DFT results

A 2D slab of Hf<sub>2</sub>S<sub>3</sub>Se in Pm (1 layer) was studied in HISS+SOC, where its mean electron effective mass equals 0.40 electron masses.

Within HSE06+D3(BJ), WSTe in Imm2 is found to have a mean electron effective mass of 0.46 electron masses.

Within HISS, La<sub>4</sub>Al<sub>3</sub>GaO<sub>12</sub> in P-1 is found to have a mean electron effective mass of 0.58 electron masses.

Al<sub>2</sub>Ga<sub>4</sub>AsP<sub>5</sub> in P1 was studied in GGA-PBEsol (remark: doubtful), where its mean electron effective mass equals 0.32 electron masses.

KLi<sub>2</sub>F<sub>3</sub> in I4/mmm was studied in GGA-PBEsol, where its mean electron effective mass equals 0.62 electron masses.

CaCu<sub>2</sub>GeSe<sub>4</sub> in I-42m was studied in DFT-LDA, where its mean electron effective mass equals 0.11 electron masses.

Within r²SCAN, CaPdO3 in P6322 (remark: doubtful) is found to have a mean electron effective mass of 2.07 electron masses.

Within GGA-PBEsol, AlVO4 in Cmcm (remark: doubtful) is found to have a mean electron effective mass of 2.27 electron masses.